Calculated properties

## β-silicon nitride (P6_3/m), interstitial Ir atom (Ir_{i}), charge +1, spin 1, about S6 symmetry
r2SCAN on HSE06 geometries results
total spin-up minus spin-down population of the Ir atoms: 1.53 electrons
total spin-up minus spin-down population of the N atoms: 0.46 electrons
total spin-up minus spin-down population of the Si atoms: 0.01 electrons

## α-quartz silica (P3_221), interstitial Ir atom (Ir_{i}), charge 0, spin 1/2, about C1 symmetry
PBEsol on HSE06 geometries results
total spin-up minus spin-down population of the Ir atoms: 0.83 electrons
total spin-up minus spin-down population of the O atoms: 0.17 electrons
total spin-up minus spin-down population of the Si atoms: 0.00 electrons